Calculations on the (110) surface of Ti5Ni3 [P4/mmm] (4.2 Å film) with HISS (remark: doubtful: it includes the strain energy of another functional's geometry) yield an E$_{surf}$ of 1.96 J/m².
With r2SCAN, we obtain for a germanium substitutional on indium (next to 2 In and 10 Sr) in Sr$_7$In$_3$O$_2$ [P2/m, No. 10] (substituted fraction x = 1/6) a substitution energy of 0.13 eV.
Calculations on Cd substituting for Ga in Ga2Ti2O7 [P21/c] (1 in 8) with MACE-MPA-0 (machine-learned potential) yield a substitution energy of 2.50 eV.
Calculations on MgYAu2 [Fm-3m] with r2SCAN yield a density of states within about 0.4 eV of the Fermi energy of 0.501 states/eV per atom.
Calculations on a neutral F vacancy (5-fold site) in FrTl2F7 [Cmmm] (30-atom cell, from the pure elements) with PET-MAD-S 1.6 (machine-learned potential) yield an E$_f$ of 3.06 eV.
With r2SCAN, we obtain for the (100) surface of MgGa2GeN4 [I-42m] (11.4 Å film) an E$_{surf}$ of 3.33 J/m².
Calculations on HgZn$_7$S$_8$ [P3m1, No. 156] with r2SCAN yield an a-axis lattice constant of 3.844 Å and a lattice parameter c of 25.35 Å.
Calculations on an iridium substitutional on bismuth in trirutile MgBi$_2$O$_6$ (substituted fraction x = 1/8) with r2SCAN+rVV10 yield a calculated energy gap between occupied and unoccupied states of 0.000 eV.
Calculations on Y$_5$PdCu$_4$ [P4/mmm, No. 123] with HSE06 yield a density of states within about 0.4 eV of the Fermi energy of 0.538 states/eV per atom.
With AM05, we obtain for WNi3Zn2 [P4/mmm] a density of states within about 0.2 eV of the Fermi energy of 0.562 states/eV per atom.
With r2SCAN, we obtain for TiVFeCo [F$\bar{4}$3m, No. 216] an a-axis lattice constant of 5.866 Å, a density of 7.029 g/cc, a nearest-neighbor distance averaged over all atoms of 2.540 Å and a shortest interatomic contact of 2.540 Å.
With r2SCAN, we obtain for Co$_2$Ni$_3$As$_2$ [Ibam, No. 72] an a-axis lattice constant of 5.593 Å, a cell parameter along the b axis of 11.08 Å, a lattice parameter c of 5.184 Å, a density of 9.172 g/cc, a nearest-neighbor distance averaged over all atoms of 2.317 Å and a shortest interatomic contact of 2.298 Å.
Calculations on V2Ti2O7 [P-1] with HSEsol (remark: doubtful: the run may have ended in a false, metastable or unconverged electronic or spin state) yield a calculated bandgap energy of 1.51 eV.
With PBEsol, we obtain for a ruthenium substitutional on aluminum in B2 rhodium aluminide (Ru doping level: 12.5%) a density of states within about 0.4 eV of the Fermi energy of 0.649 states/eV per atom, a spin polarization near the Fermi level of -12.90 % and a maximum local spin moment of 0.883 μ_B.
Calculations on the (11$\bar{2}$0) surface plane of La$_3$ZnIn$_2$ [P$\bar{3}$m1, No. 164] (8.1 Å thick) with r2SCAN+SOC yield a density of states within about 0.2 eV of the Fermi energy of 1.018 states/eV per atom.
Calculations on the (100) surface plane of Fe$_2$Pd$_8$Ag [C2/m, No. 12] (13.2 Å thick) with r2SCAN yield a density of states within about 0.2 eV of the Fermi energy of 0.562 states/eV per atom and a spin polarization near the Fermi level of -44.45 %.